Simulation summary

We ran r2SCAN+rVV10 on Rh2NiAl4 (R-3m) and found that its enthalpy of formation is -0.85 eV atom⁻¹.
When CuNbSe3 (R-3) is calculated with DFT-PBEsol, the N(E) within ~0.4 eV of E_F is 0.482 states/eV per atom.
We ran DFT-HSE06 on a (0001)-oriented slab of Pt2AuSn4 (ca. 9 Å thick, in the ordered crystal's own setting) and found that its N(E) within ~0.2 eV of E_F is 0.497 states/eV per atom.
We ran DFT-HSE06 on the (11-20) RbNaHg2Br6 surface (R-3) (10.7 Å thick film) (remark: doubtful: the cells may differ in a second way, such as a distortion that only some of them made, so their differences needn't come from the stated change) and found that its calculated lowest direct band-gap energy E_dir is 3.835 eV.
We ran rVV10 on a 2D sheet of ordered HfS0.5Se1.5 (Pmn21) (3L) (remark: doubtful) and found that its electron affinity is 5.14 eV.
When Ta4CdRh11 (Amm2) (near configuration) is calculated with WC, the N(E) within ~0.4 eV of E_F is 0.571 states/eV per atom.
We ran HISS on the Pd_Ni defect (site 3 of 3) in Pt6Ni5P (Immm) (20% Pd-doped) and found that its N(E) within ~0.4 eV of E_F is 0.285 states/eV per atom, its degree of spin polarisation around E_F is -6.55 %, its net spin magnetisation per cell is 5.648 Bohr magnetons and its highest spin moment of any atom is 1.538 Bohr magnetons.
We ran MACE-MPA-0+D3(BJ) (machine-learned potential) on the S_i^0 defect in Cd6HgS4Se3 (R3m) (relative to the pure elements, supercell of 42 atoms) and found that its E_f is 0.96 eV.